Simulation summary

Q: What does r2SCAN+SOC give for Zr4V8W4C7N (space group Fmm2, No. 42) (remark: doubtful: it includes the strain energy of another functional's geometry)?
A: The mixing energy relative to ZrV2WN2 and ZrV2WC2 in the Pmma structure is 9.266 meV/atom.